Simulation summary

crystal; space group; system; method; result
monoclinic In₂Ni₃Sb₂; C2/m; -; DFT-PBE; volume 18.5 Å³/atom
rhombohedral elemental antimony; -; (0001) face, 11.1 Å film; PET-OMat-S (machine-learned potential); surface energy 0.19 J/m2
palladium monosilicide; -; film, in (100) orientation,, about 11 Å thick, with Ge for the outermost Si; DFT-PBEsol; work function 4.75 eV
C54 TiSi2; Fddd; (100) surface, 4.8 Å film; DFT-PBE; density of states within about 0.2 eV of the Fermi level 0.699 states/eV per atom
triclinic SnSi₂GeO₈; P-1; -; DFT-PBEsol; static dielectric constant 14.2
triclinic Al₄Mg; P-1; (010) face, 4.7 Å film; DFT-PBEsol; "mean distance to the nearest neighbour 2.785 Å; distance between the film's outermost nuclei 3.773 Å; shortest distance between two atoms 2.757 Å"
orthorhombic Ta₂HfC₃; Immm; (001) face, 19.2 Å film; DFT-PBE; theoretical band gap 0.00 eV
rhombohedral Ge₃Si; R-3m; neutral Ge(Si) defect, 72-atom cell; GFN1-xTB (tight binding); theoretical gap between filled and empty levels 0.102 eV